Within DFT (r2SCAN), strontium and niobium co-doped HfO<sub>2</sub>, monoclinic P21/c polymorph, 3.12% and 6.25% of cation sites respectively (cell and ions relaxed to zero stress, single Hf<sub>29</sub>Nb<sub>2</sub>SrO<sub>64</sub> SQS cell) is found to have an average clamped static dielectric constant of 18.9, an ε<sub>min</sub>^S (static, smallest principal value) of 15.2, an intermediate principal low-frequency dielectric constant at constant strain, ionic plus electronic of 19.9 and a maximum principal static dielectric constant, strain-clamped of 21.7. yttrium and phosphorus co-doped HfO<sub>2</sub>, monoclinic P21/c polymorph, 3.12% and 3.12% of cation sites respectively (cell and ions relaxed to zero stress, single Hf<sub>30</sub>YPO<sub>64</sub> SQS cell) was studied in DFT (r2SCAN), where its average clamped static dielectric constant equals 17.4, its ε<sub>min</sub>^S (static, smallest principal value) equals 14.9, its intermediate principal low-frequency dielectric constant at constant strain, ionic plus electronic equals 17.8 and its maximum principal static dielectric constant, strain-clamped equals 19.5. a perovskite cell of 8 BaTiO<sub>3</sub> units with 1 of its barium atoms replaced by cadmium (stress-free, space group Amm2, pseudocubic axes a ≤ b ≤ c, single domain at 0 K and fixed strain) was studied in DFT (PBEsol) (remark: the same calculation in r2SCAN+rVV10 missed its lab check; a very soft mode makes the permittivity uncertain along one axis; functionals disagree over twofold along one direction; functionals give different space groups; the cell is polar, so this may be a frozen ferroelectric's response), where its orientationally averaged static dielectric constant equals 660, its static ε<sub>r</sub> (E ∥ a) equals 1900, its static κ along the b axis equals 46.1 and its static ε<sub>r</sub> along c equals 46.1. barium and tungsten co-doped Hf<sub>0.5</sub>Zr<sub>0.5</sub>O<sub>2</sub>, monoclinic P21/c polymorph, 3.12% and 3.12% of cation sites respectively (cell and ions relaxed to zero stress, single Hf<sub>15</sub>Zr<sub>15</sub>BaWO<sub>64</sub> SQS cell) was studied in hybrid DFT (HSE06), where its average clamped static dielectric constant equals 20.6, its ε<sub>min</sub>^S (static, smallest principal value) equals 16.9, its intermediate principal low-frequency dielectric constant at constant strain, ionic plus electronic equals 20.8 and its maximum principal static dielectric constant, strain-clamped equals 24.1. Within DFT (LDA), Sn-doped t-Hf<sub>0.5</sub>Zr<sub>0.5</sub>O<sub>2</sub> (P42/nmc, 6.25% Sn on cation sites) (epitaxially strained to the (111) plane of the polar phase at -2% biaxial strain, in its own lowest-energy orientation, single Hf<sub>15</sub>Zr<sub>15</sub>Sn<sub>2</sub>O<sub>64</sub> SQS) (remark: the same calculation in r2SCAN+rVV10 missed its lab check; the tetragonal cell is distorted, and is tetragonal only on average) is found to have an average clamped static dielectric constant of 35.7, a clamped out-of-plane static dielectric constant, with the fourfold axis tilted about 55° from the normal of 41.4, an ε<sub>min</sub>^S (static, smallest principal value) of 17.5, an intermediate principal low-frequency dielectric constant at constant strain, ionic plus electronic of 31.1 and a maximum principal static dielectric constant, strain-clamped of 58.5. Within hybrid DFT (HSE06), tetragonal (P42/nmc) Hf0.5Zr0.5O2 with La on 12.5% of the cation sites and F on 6.25% of the anion sites (stress-free, one quasi-random Hf14Zr14La4O60F4 cell) (remark: the same calculation in r2SCAN+rVV10 missed its lab check; the tetragonal cell is distorted, and is tetragonal only on average) is found to have an average clamped static dielectric constant of 25.2, an ε<sub>min</sub>^S (static, smallest principal value) of 23.0, an intermediate principal low-frequency dielectric constant at constant strain, ionic plus electronic of 24.2 and a maximum principal static dielectric constant, strain-clamped of 28.5. Within r2SCAN+rVV10, polar Pca2₁ Hf<sub>0.5</sub>Zr<sub>0.5</sub>O<sub>2</sub> with cation-site fractions of 3.12% Ba and 6.25% Ta (cell and ions relaxed to zero stress, single Zr<sub>15</sub>Hf<sub>14</sub>Ta<sub>2</sub>BaO<sub>64</sub> SQS cell) is found to have an average clamped static dielectric constant of 24.5, a static dielectric constant for E ∥ a (long axis), clamped cell of 21.5, a low-frequency dielectric constant along [010], clamped cell of 27.0 and an ε<sub>cc</sub>(0) at fixed strain, c being the polar axis of 25.0. Within DFT (LDA), a perovskite cell of 8 BaZrO<sub>3</sub> units with co-substitution of 1 Zr by Y and 1 O by F (minimum-energy arrangement among those tried, cell and ions relaxed to zero stress, Cm, pseudocubic directions a ≤ b ≤ c, single-domain state, fixed cell, 0 K) (remark: the same calculation in r2SCAN+rVV10 missed its lab check; the cell is polar, so this may be a frozen ferroelectric's response) is found to have an orientationally averaged static dielectric constant of 43.3, a static ε<sub>r</sub> (E ∥ a) of 46.9, a static κ along the b axis of 41.5 and a static ε<sub>r</sub> along c of 41.5. Sr<sub>5</sub>Ti<sub>4</sub>O<sub>13</sub>:Ca (Ruddlesden-Popper structure, 1 Ca in place of Sr per 2 f.u.) (stress-free, space group P1, the ideal Ruddlesden-Popper cell's axes a ≤ b, single domain at 0 K and fixed strain) was studied in DFT (PBEsol) (remark: the same calculation in r2SCAN+rVV10 missed its lab check; a very soft mode makes the permittivity uncertain along one axis; functionals disagree over twofold along one direction; the cell is polar, so this may be a frozen ferroelectric's response), where its orientationally averaged static dielectric constant equals 530, its static ε<sub>r</sub> (E ∥ a) equals 1140, its static κ along the b axis equals 408 and its static ε<sub>r</sub> along c equals 54.7. Within DFT (LDA), perovskite SrHfO3 with 1 In for Hf and 1 F for O in 8 formula units (lowest arrangement found, stress-free, space group P1, pseudocubic axes a ≤ b ≤ c, single domain at 0 K and fixed strain) (remark: the same calculation in r2SCAN+rVV10 missed its lab check) is found to have an orientationally averaged static dielectric constant of 24.6, a static ε<sub>r</sub> (E ∥ a) of 23.3, a static κ along the b axis of 23.5 and a static ε<sub>r</sub> along c of 27.1.